We ran r²SCAN+rVV10 on rescaled r²SCAN geometries on C at a vacancy trap on the N sublattice of orthorhombic MoN (molybdenum mononitride) [Pnma] (carbon with 6 Mo in its first coordination shell) (remark: not checked against measurements) and found that its binding energy E<sub>b</sub> between the vacancy and the C interstitial (zero-point vibrations omitted, positive if binding is favourable) is 4.59 eV and its energy released when the vacancy captures an interstitial C atom (positive if exothermic, with r²SCAN zero-point correction) is 4.59 eV.